DFT results

We ran PBEsol on r2SCAN geometries on interstitial Al in amorphous Ge2As3Se5 (q = +3, E_F = E_g/2 above the VBM, average of the lowest-energy sites of all cells) (remark: not checked against measurements; a learned potential made the glass; the guest binds to a flaw of the glass in some cells) and found that its solution energy relative to bulk Al is 0.42 eV and its formation energy with μ_Al set to the energy of an isolated Al atom is -3.39 eV.

We ran r2SCAN meta-GGA on cubic RuSi (ruthenium monosilicide) (Pm-3m) (under uniaxial strain perpendicular to (110), in-plane lattice parameters fixed) (remark: past the first instability in r2SCAN) and found that its deformation energy ΔE at 27% strain in tension is 585.4 meV atom⁻¹.

When an ordered monolayer of the carboxylic acid C7H5F9O2 (R-COOH → RCOO* + ½ H2, R = 1H,1H,2H,2H-perfluorohexyl) on clean iridium (111) surface (2.24 molecules per square nanometre, with 1 in the computational cell) is calculated with optB88-vdW on rev-vdW-DF2 geometries (remark: not checked against measurements; a thicker slab probably binds a little more strongly), the monolayer formation energy per molecule from the uncoated substrate and the vapor (negative values favorable) is -1.38 eV.

We ran r2SCAN meta-GGA on a Zn atom (bonded to 5 O at 1.91 to 2.48 Å) in a-GaZnO (Ga:Zn = 1:2) (defect-free, melt-quenched sample 4) (remark: such values missed their lab check; a learned potential made the glass) and found that its ⁶⁷Zn quadrupolar coupling constant C_Q is 33.8 MHz and its electric-field-gradient (EFG) asymmetry η is 0.89.

We ran rev-vdW-DF2 on bond scission Si2Cl6* → SiCl2SiCl3* + Cl* on Ni/Si-terminated NiSi(111) bearing 1.9 coadsorbed dimethylaminopropoxide (dmap) per nm² (1.54 nm² cell, dmap: 1-dimethylamino-2-propoxide) (remark: this method missed its lab check on clean surfaces' barriers; the layer has a lower arrangement that the search missed; the saddle is mainly another motion than the bond's breaking; the clean surface's cell may differ in width) and found that its transition-state destabilization relative to the clean surface, both energies referenced to the gas (positive = less stable) is 0.05 eV.

When an O atom (bonded to 3 In at 2.03 to 2.09 Å) in amorphous In2O3 (defect-free, quenched sample 7) is calculated with r2SCAN meta-GGA (remark: such values missed their lab check; a learned potential made the glass; the sign means little, as η is near 1), the ¹⁷O quadrupolar coupling constant C_Q is 4.56 MHz and the electric-field-gradient (EFG) asymmetry η is 0.91.

We ran HSE06 (relaxed in HSE06) on substitutional Cl at the O site in a-InGaZnO with In:Ga:Zn = 2:1:1 (averaged over sites) (remark: a learned potential made the glass; not checked against measurements; the sites that gave a value needn't be typical) and found that its energy change on filling the oxygen vacancy from ½Cl2 (charge 0 before and +1 after, Fermi level at the conduction band edge, negative if favourable) is -1.60 eV and its energy change on filling the oxygen vacancy from ½Cl2 (charge +2 before and +1 after, Fermi level at the conduction band edge, negative if favourable) is -1.78 eV.

We ran r2SCAN molecular dynamics on the recoil ejection of Si(CH3)3 from the surface of trimethylsilylated α-cristobalite SiO2(101) (2.4 OSiMe3/nm², 2.4 OH/nm²) (individual trajectory after a 9.128 eV surface-normal kick toward the vacuum on Si(CH3)3 as a whole, linked to the slab by 1 Si–O bond, its Si located 2.25 Å below the uppermost atom, 1.63 nm² cell at 0 K) and found that its potential energy gained by the system at time 122.8 fs is 6.39 eV and its potential energy gained by the system at time 148.3 fs is 6.31 eV.

We ran LC-ωPBE on a N3≡Ga• dangling bond near the SiO2/Al0.25Ga0.75N polar-face interfaces (0.6 Å into the Al0.25Ga0.75N from interface 1, the metal face, (0001), of Al0.25Ga0.75N against SiO2, total charge 0, reaction: among the atoms of Ga• + H2O, a step that breaks Ga-O and O-H and forms Al-O, Ga-H, Ga-O and Ga-O) (remark: one path at one site in one model; a more direct path may be much lower; an end point may not be fully relaxed; may include a change elsewhere in the stack; more than one step, with one saddle converged; the reactants have a lower arrangement; no saddle lies above both ends; not checked against measurements) and found that its forward energy barrier is 1.94 eV.

We ran HSE06 hybrid DFT on P on the Mg site in magnesium aluminium oxide spinel (Fd-3m) (remark: the host's gap may be too narrow) and found that its trap level E_t − E_v (+3/+1) is 4.43 eV and its trap depth E_c − E_t (+3/+1) is 2.75 eV.

When an ordered monolayer of the carboxylic acid C13H26O2 (R-COOH → RCOO* + ½ H2, R = dodecyl) on clean aluminum (111) surface is calculated with optB88-vdW on rev-vdW-DF2 geometries (remark: not checked against measurements; a thicker slab binds a little more weakly; a small difference, which magnifies errors), the reaction energy ΔE_r per molecule inserted into the monolayer (from 3.63 to 4.15 molecules/nm², negative if downhill) is -3.4 eV and the reaction energy ΔE_r per molecule inserted into the monolayer (from 4.15 to 4.84 molecules/nm², negative if downhill) is -3.1 eV.

We ran TASK on r2SCAN geometries on ZnTe (F-43m) with Al on 3.12% of the Zn sites (5.6×10²⁰ cm⁻³) (periodic array of neutral dopants, at the undoped r2SCAN+rVV10 lattice, no spin-orbit coupling) (remark: not checked against measurements) and found that its number of delocalised electrons contributed per dopant is 1.

When a Ni interstitial defect in C-type yttrium sesquioxide (most stable configuration on the diffusion path) is calculated with HSE06 hybrid DFT (remark: not checked against measurements), the Ω_rel for q = +2 with E_F at the valence-band maximum is 5.8 Å³ and the defect relaxation volume in charge state +2 at E_F = E_CBM is 15.1 Å³.

When a single H adatom on Rh(110) is calculated with DFT (PBEsol), the d_min(adatom–Rh) at the lowest-energy adsorption site is 1.83 angstrom, the h_ad at the global-minimum site (zero at the clean surface's outermost atom) is 0.54 angstrom, the Bader charge in the most favourable adsorption site is -0.14 e and the absolute Hirshfeld spin moment of the adatom at its most stable site is 0.00 μ_B.

When a vacancy on the N sublattice paired with a H interstitial defect in beta-trisilicon tetranitride (3-fold Si-coordinated N site, mean distance 1.74 Å, total magnetic moment 0 μB for q = -2 and 1 μB for q = -3) is calculated with r2SCAN + one-dimensional multiphonon theory with HSE06 coupling (remark: the repulsion is overstated; such values missed their lab check badly, and real capture can be far faster), the direct NMP electron capture cross section, 300 K, charge state -2 is 3.2e-24 cm².

When F on the S site paired with N on the S site in molybdenite (moly disulfide) (P63/mmc) (2H polytype, at the measured lattice, charge -1, Cs symmetry, local vibrational mode: the 3rd highest of 5) is calculated with r2SCAN meta-GGA, the kinetic energy distribution (KED) fraction for the N atom in the defect is 0.81, the kinetic energy distribution (KED) fraction for the F atom in the defect is 0.09, the fraction of the mode's kinetic energy on a Mo atom 1.96 Å from the defect's N atom is 0.05, the fraction of the mode's kinetic energy on a Mo atom 1.99 Å from the defect's N atom is 0.02 and the vibration angle of the defect's N atom with respect to the c-axis is 19 °.